{"formula": "tetragonal Pt5NiAg4", "sg": "P4/mmm", "xc": "GGA-PBEsol", "mass density [g cm⁻³]": 16.09, "average nearest-neighbor distance ⟨dNN⟩ [Å]": 2.693, "a [Å]": 2.744, "c [Å]": 20.08, "avg. NN distance at the Ag site (12 neighbors) [Å]": 2.815}
{"formula": "monoclinic AgAuI4", "sg": "C2/m", "xc": "r²SCAN+D3(BJ)", "mass density [g cm⁻³]": 5.927, "average nearest-neighbor distance ⟨dNN⟩ [Å]": 2.697, "a [Å]": 8.407, "unit-cell parameter b [Å]": 7.656, "c [Å]": 8.140, "angle β between the conventional lattice vectors a and c [deg]": 119.7}
{"formula": "Ca2In3GaB4O14", "sg": "R3", "xc": "r²SCAN", "mass density [g cm⁻³]": 3.428, "average nearest-neighbor distance ⟨dNN⟩ [Å]": 1.584, "a [Å]": 5.014, "c [Å]": 50.83, "avg. NN distance at the In site (4 neighbors) [Å]": 2.046}
{"formula": "monoclinic GeCu3O4", "sg": "Pc", "xc": "GGA-PBEsol", "mass density [g cm⁻³]": 5.774, "average nearest-neighbor distance ⟨dNN⟩ [Å]": 1.837, "a [Å]": 5.375, "unit-cell parameter b [Å]": 6.806, "c [Å]": 5.334, "angle β between the conventional lattice vectors a and c [deg]": 105.3}
{"formula": "monoclinic Ca4SbBr5", "sg": "C2/m", "xc": "HSE", "mass density [g cm⁻³]": 3.303, "average nearest-neighbor distance ⟨dNN⟩ [Å]": 2.970, "a [Å]": 18.72, "unit-cell parameter b [Å]": 4.378, "c [Å]": 8.639, "angle β between the conventional lattice vectors a and c [deg]": 104.6}
{"formula": "cubic Ti7Co", "sg": "Pm-3", "xc": "r²SCAN", "mass density [g cm⁻³]": 5.129, "average nearest-neighbor distance ⟨dNN⟩ [Å]": 2.526, "a [Å]": 5.034, "mean radius of the first coordination shell around the titanium site [Å]": 2.914}
{"formula": "triclinic ordered Sn0.25Ge0.125Si0.625", "sg": "P1", "xc": "HSE", "mass density [g cm⁻³]": 3.930, "average nearest-neighbor distance ⟨dNN⟩ [Å]": 2.434, "a [Å]": 8.131, "unit-cell parameter b [Å]": 8.131, "c [Å]": 8.133}
{"formula": "trigonal LuCuP2Se6", "sg": "P-31c", "xc": "r²SCAN+D3(BJ)", "mass density [g cm⁻³]": 5.392, "average nearest-neighbor distance ⟨dNN⟩ [Å]": 2.302, "a [Å]": 6.411, "c [Å]": 13.40, "avg. NN distance at the Lu site (6 neighbors) [Å]": 2.806}
{"formula": "rhombohedral Zr2VAl3", "sg": "R-3m", "case": "alternating spin-up and spin-down (10-10) planes", "xc": "GGA-PBEsol", "mass density [g cm⁻³]": 5.043, "average nearest-neighbor distance ⟨dNN⟩ [Å]": 2.768}
{"formula": "cubic CaMgCo4", "sg": "F-43m", "case": "uniaxially strained by +1.5% along [001]", "xc": "GGA-PBEsol", "mass density [g cm⁻³]": 5.965, "average nearest-neighbor distance ⟨dNN⟩ [Å]": 2.565, "minimum first-shell coordination distance d_min of Mg [Å]": 2.858, "distance from Mg to its farthest first-shell neighbor [Å]": 3.005, "avg. transverse strain εT [%]": -0.532}
{"formula": "hexagonal CaPtSe3", "sg": "P6_3/mmc", "xc": "r²SCAN", "mass density [g cm⁻³]": 6.218, "average nearest-neighbor distance ⟨dNN⟩ [Å]": 2.676, "a [Å]": 6.645, "c [Å]": 6.593, "avg. NN distance at the Se site (2 neighbors) [Å]": 2.514}
{"formula": "CuBSi4N4", "sg": "P-43m", "xc": "HSE", "mass density [g cm⁻³]": 1.608, "average nearest-neighbor distance ⟨dNN⟩ [Å]": 1.632, "a [Å]": 6.305, "mean radius of the first coordination shell around the silicon site [Å]": 1.551}
{"formula": "TaVSi", "sg": "P-62m", "xc": "r²SCAN", "mass density [g cm⁻³]": 9.791, "average nearest-neighbor distance ⟨dNN⟩ [Å]": 2.518, "a [Å]": 6.695, "c [Å]": 3.408, "avg. NN distance at the V site (4 neighbors) [Å]": 2.473}
{"formula": "monoclinic BaNaBiS3", "sg": "P2_1/m", "xc": "r²SCAN", "mass density [g cm⁻³]": 4.761, "average nearest-neighbor distance ⟨dNN⟩ [Å]": 2.770, "a [Å]": 8.520, "unit-cell parameter b [Å]": 4.278, "c [Å]": 9.307, "angle β between the conventional lattice vectors a and c [deg]": 106.8}
{"formula": "hexagonal TlRbLa2O4", "sg": "P-6m2", "xc": "GGA-PBEsol", "mass density [g cm⁻³]": 6.913, "average nearest-neighbor distance ⟨dNN⟩ [Å]": 2.560, "a [Å]": 3.705, "c [Å]": 12.76, "avg. NN distance at the Tl site (6 neighbors) [Å]": 2.931}
{"formula": "Pd2Ga3", "sg": "P63/mmc", "xc": "r²SCAN", "mass density [g cm⁻³]": 8.234, "average nearest-neighbor distance ⟨dNN⟩ [Å]": 2.538, "a [Å]": 3.807, "c [Å]": 13.56, "mean radius of the first coordination shell around the gallium site [Å]": 2.801}
{"formula": "Ti5Mg4", "sg": "I4/mmm", "xc": "GGA-PBEsol", "mass density [g cm⁻³]": 3.351, "average nearest-neighbor distance ⟨dNN⟩ [Å]": 2.818, "a [Å]": 10.50, "c [Å]": 3.025, "avg. NN distance at the Mg site (14 neighbors) [Å]": 3.117}
{"formula": "tetragonal ZnZrN2", "sg": "I4_1/amd", "xc": "GGA-PBEsol", "mass density [g cm⁻³]": 6.732, "average nearest-neighbor distance ⟨dNN⟩ [Å]": 2.193, "a [Å]": 4.374, "c [Å]": 9.521, "avg. NN distance at the Zn site (6 neighbors) [Å]": 2.311}
{"formula": "BeCdSnGeP4", "sg": "I-4", "xc": "HSE", "mass density [g cm⁻³]": 4.283, "average nearest-neighbor distance ⟨dNN⟩ [Å]": 2.315, "a [Å]": 5.502, "c [Å]": 11.18, "avg. NN distance at the Ge site (4 neighbors) [Å]": 2.361}
{"formula": "tetragonal Mn2Zr2CSn2", "sg": "I4/mmm", "xc": "GGA-PBEsol", "mass density [g cm⁻³]": 7.657, "average nearest-neighbor distance ⟨dNN⟩ [Å]": 2.311, "a [Å]": 4.054, "c [Å]": 14.29, "avg. NN distance at the Sn site (9 neighbors) [Å]": 2.851}
{"formula": "cubic Ce3FeIn", "sg": "Pm-3m", "xc": "GGA-PBEsol", "mass density [g cm⁻³]": 7.860, "average nearest-neighbor distance ⟨dNN⟩ [Å]": 2.706, "a [Å]": 4.998, "avg. NN distance at the Ce site (2 neighbors) [Å]": 2.499}
{"formula": "tetragonal LaLuP2", "sg": "P4/mmm", "case": "P2/m configuration, 67% heteroatomic pairs", "xc": "r²SCAN", "mass density [g cm⁻³]": 6.308, "average nearest-neighbor distance ⟨dNN⟩ [Å]": 2.908}
{"formula": "triclinic Fe2As2N3Br3", "sg": "P1", "xc": "rVV10", "mass density [g cm⁻³]": 4.070, "average nearest-neighbor distance ⟨dNN⟩ [Å]": 2.104, "a [Å]": 5.431, "unit-cell parameter b [Å]": 5.433, "c [Å]": 8.963, "avg. NN distance at the As site (3 neighbors) [Å]": 2.178}
{"formula": "orthorhombic ScB3N4", "sg": "Imm2", "xc": "r²SCAN+D3(BJ)", "mass density [g cm⁻³]": 2.631, "average nearest-neighbor distance ⟨dNN⟩ [Å]": 1.517, "a [Å]": 2.649, "unit-cell parameter b [Å]": 12.49, "c [Å]": 5.092, "avg. NN distance at the Sc site (3 neighbors) [Å]": 1.843}